First-principles data

formula & space group & system & method & remark & result \\
\hline
orthorhombic CsNa2H3 & Immm, orthorhombic & substitutional Pb on the Na site, substitution level 1/18 & r²SCAN & - & M_tot per cell 1 μ_B; largest atomic spin magnetic moment 0.068 μ_B \\
orthorhombic Mg4STe3 & Pmm2, orthorhombic & substitutional P on the S site, substitution level 1/4 & TASK & - & M_tot per cell 0.978 μ_B; largest atomic spin magnetic moment 0.345 μ_B \\
orthorhombic CaV2O5 & Pmmn, orthorhombic & substitutional In on the vanadium site, substitution level 1/8 & GGA-PBEsol & not the ground state & M_tot per cell 6 μ_B; largest atomic spin magnetic moment 0.708 μ_B \\
FeGa3 & P42/mnm & Bi substituting for Fe, 1 in 8 & GGA-PBEsol & doubtful: the moment doesn't fit the electron count, so bands are partly filled on this k-mesh & M_tot per cell 0.630 μ_B; largest atomic spin magnetic moment 0.197 μ_B \\
trigonal K2CuIrH6 & P-3m1, trigonal & neutral Ir-site vacancy, periodic cell with 60 atoms & r²SCAN & - & M_tot per cell 1 μ_B; largest atomic spin magnetic moment 0.187 μ_B \\
tetragonal FeIr6Pt & P4/mmm, tetragonal & neutral Fe-site vacancy, periodic cell with 32 atoms & HSE & doubtful & M_tot per cell 9.521 μ_B \\
V3CrSe8 & R-3m & Sb substituting for Se (next to 1 Cr and 2 V), 1 in 16 & HSE & doubtful & M_tot per cell 11.47 μ_B \\
tetragonal germanium disulfide & I-42d, tetragonal & substitutional Zn on the Ge site, substitution level 1/10 & r2SCAN+rVV10 & - & M_tot per cell 2 μ_B; largest atomic spin magnetic moment 0.231 μ_B \\